| crystal | space group | functional | result |
|---|---|---|---|
| Au2Zn3 | Cmcm | r²SCAN+rVV10 | maximum plasma frequency over all directions 8.70 eV |
| trigonal scandium telluride ScTe2 | P-3m1, no. 164 | r²SCAN+D4 | maximum plasma frequency over all directions 4.30 eV; ρλ figure of merit 18.2 10⁻¹⁶ Ω m²; (ρλ)_min (best transport axis) 16.0 10⁻¹⁶ Ω m²; worst-axis ρλ product 25.1 10⁻¹⁶ Ω m² |
| trigonal silver telluride AgTe2 | P-3m1, no. 164 | r²SCAN+D4 | maximum plasma frequency over all directions 7.77 eV; ρλ figure of merit 11.1 10⁻¹⁶ Ω m²; (ρλ)_min (best transport axis) 9.3 10⁻¹⁶ Ω m²; worst-axis ρλ product 12.3 10⁻¹⁶ Ω m² |
| hexagonal niobium telluride Nb3Te4 | P63/m, no. 176 | r²SCAN+rVV10 | maximum plasma frequency over all directions 2.70 eV |
| rhombohedral potassium strontium arsenide KSr2As | R-3m, no. 166 | r²SCAN+rVV10 | maximum plasma frequency over all directions 3.04 eV |
| Hg5Bi2 | R-3m | r²SCAN+D4 | maximum plasma frequency over all directions 6.54 eV; ρλ figure of merit 13.5 10⁻¹⁶ Ω m²; (ρλ)_min (best transport axis) 12.3 10⁻¹⁶ Ω m²; worst-axis ρλ product 16.9 10⁻¹⁶ Ω m² |
| trigonal lutetium telluride LuTe2 | P-3m1, no. 164 | r²SCAN+D4 | maximum plasma frequency over all directions 3.98 eV; ρλ figure of merit 18.8 10⁻¹⁶ Ω m²; (ρλ)_min (best transport axis) 17.0 10⁻¹⁶ Ω m²; worst-axis ρλ product 23.8 10⁻¹⁶ Ω m² |
| trigonal intermetallic Au2Cd3 | P-3m1, no. 164 | r²SCAN+rVV10 | maximum plasma frequency over all directions 7.54 eV |